First-principles data

crystal; symmetry; system; theory; remark; result
GeSi2P4; P21/m, #11; (100) plane strained biaxially by +2.4%, remaining dimensions unchanged; PET-OMat-S (machine-learned potential); -; "strain energy 11.06 meV atom⁻¹; mean in-plane stress σ∥ (positive = tensile) 3.152 GPa"
ordered Mg0.5Zn0.5SnO3; Pm, #6; [010] axis strained uniaxially by +1%; rigid-ion Morse (force field); -; "strain energy 0.352 meV atom⁻¹; stress along the uniaxial loading direction (positive for tension) 1.012 GPa"
InAlO3; R3, #146; +1.5% isotropic strain within the (0001) plane; DFT-LDA; -; "strain energy 6.798 meV atom⁻¹; mean in-plane stress σ∥ (positive = tensile) 6.690 GPa"
Y3AlO6; Cm, #8; +2.4% isotropic strain within the (001) plane; DFT (PBEsol); -; "strain energy 5.780 meV atom⁻¹; mean in-plane stress σ∥ (positive = tensile) 2.376 GPa"
Ga2AlSbAs2; P3m1, #156; [11-20] axis strained uniaxially by -3%; DFT (PBE); -; "strain energy 6.260 meV atom⁻¹; stress along the uniaxial loading direction (positive for tension) -2.736 GPa"
In3AlN4; Pc; -1% biaxial strain in the (001) plane; MACE-MPA-0 (machine-learned potential); -; "strain energy 2.141 meV atom⁻¹; mean in-plane stress σ∥ (positive = tensile) -2.369 GPa"
TiVO4; Pc; -1.5% uniaxial strain along [010]; PET-OMat-S (machine-learned potential); -; "strain energy 1.141 meV atom⁻¹; stress along the uniaxial loading direction (positive for tension) -2.340 GPa"
Ga4PAs3; Pc; +3% biaxial strain in the (010) plane, other dimensions held; PW91; -; "strain energy 19.44 meV atom⁻¹; mean in-plane stress σ∥ (positive = tensile) 4.173 GPa"
ordered Sn0.25Si0.75O2; Cmmm, #65; -1% isotropic strain within the (001) plane; rigid-ion Morse (force field); -; "strain energy 2.772 meV atom⁻¹; mean in-plane stress σ∥ (positive = tensile) -4.913 GPa"
HfO2; P42/nmc, #137; +2% isotropic strain within the (110) plane; WC; -; "strain energy 11.91 meV atom⁻¹; mean in-plane stress σ∥ (positive = tensile) 8.211 GPa"
RbCdSb; P4/nmm; -1.2% biaxial strain in the (001) plane; PET-OMAD-S+D3(BJ) (machine-learned potential); -; "strain energy 1.451 meV atom⁻¹; mean in-plane stress σ∥ (positive = tensile) -0.638 GPa"
Pb3Zr2TiO9; Pm, #6; +1.6% isotropic strain within the (010) plane; DFT (PBEsol); -; "strain energy 4.164 meV atom⁻¹; mean in-plane stress σ∥ (positive = tensile) 2.929 GPa"
TiO2-II; Pbcn; +0.8% uniaxial strain along [001]; GFN1-xTB (tight binding); -; "strain energy 0.424 meV atom⁻¹; stress along the uniaxial loading direction (positive for tension) 1.823 GPa"
SrScSn2Si2; Amm2, #38; -0.5% isotropic strain within the (001) plane; DFT (PBEsol); doubtful; strain energy 0.491 meV atom⁻¹
ordered Ba0.5Sr0.5Sb2O6; P2/m, #10; +2.25% [100] uniaxial strain, lateral dimensions fixed; DFT (PBEsol); doubtful; strain energy 4.675 meV atom⁻¹
CaZn2P2; P-3m1; +2% biaxial strain in the (0001) plane; PET-MAD-S 1.6 (machine-learned potential); -; "strain energy 7.367 meV atom⁻¹; mean in-plane stress σ∥ (positive = tensile) 2.986 GPa"